| crystal | symmetry | theory | mean energy of a set of vacancies [eV] |
|---|---|---|---|
| ThCu5Al7 | Imm2 | DFT-r2SCAN | 0.95 |
| MgAg6Al3 | P21/m | DFT-r2SCAN | 0.60 |
| V3Mn4Al | Im-3m | DFT-r2SCAN | 2.46 |
| Y2MgGe2 | P4/mbm | DFT-PBEsol | 2.03 |
| Y5Ge4 | Cmce | DFT-r2SCAN | 1.58 |
| Y4Ni3Bi8 | P-42m | r2SCAN+rVV10 | 0.53 |
| HfCu5Al7 | Imm2 | DFT-r2SCAN | 0.57 |
| gamma2-Mn5Al8 | R3m | DFT-r2SCAN | 0.56 |
| Gd2Si | I4/mcm | DFT-r2SCAN | 1.99 |
| Nd5Ir2Bi | I4/mcm | DFT-r2SCAN | 1.00 |
| Ca6AuIn2 | P-62m | DFT-r2SCAN | 1.17 |
| WMn2Ni9 | P4/mmm | DFT-r2SCAN | 1.73 |
| Mg11Cu4In9 | Cmmm | DFT-r2SCAN | 0.24 |
| Y3Ni4Ga4 | Immm | DFT-r2SCAN | 1.46 |
| HfNiGe | Pnma | DFT-r2SCAN | 2.11 |
| La2InGe2 | P4/mbm | DFT-r2SCAN | 1.32 |
| MgNbFe4 | F-43m | DFT-r2SCAN | 2.45 |
| ZrRh2Cu | P4/mmm | r2SCAN+rVV10 | 2.20 |
| LaAgSi2 | Cmcm | DFT-r2SCAN | 1.25 |
| Fe3Co4Ga | P4/mmm | DFT-r2SCAN | 1.82 |
| LaGd3 | P63/mmc | DFT-r2SCAN | 1.86 |
| CrAl7 | Fm-3m | DFT-r2SCAN | 0.49 |
| Sc3Si2 | P4/mbm | DFT-r2SCAN | 1.79 |
| VMn2Al5 | I4/mmm | DFT-r2SCAN | 1.17 |